Simulation summary

Task: estimate the r²SCAN on r²SCAN+rVV10 geometries result for an N atom (in C6H18N3Zr; bonded to 2 C and Zr; one of 3 alike) of the adsorbed product of the step Ge-H* + Zr(NMe2)4 → Ge-Zr(NMe2)3* + HNMe2 on H-covered Ge(100)-p(2×1) with all dimers doubly occupied (one H per dimer Ge) (areal coverage of 0.78 per square nanometer) (remark: the product may have lower forms).
Answer: Bader charge of N (ground state) -1.28 e, Bader charge of N (with the core hole, counting its charge) -1.21 e, adsorbate's gain of Bader electrons with the core hole (which overstates the charge transfer) 0.22 and range of the initial-state N 1s shifts over the like atoms (highest less lowest) 0.07 eV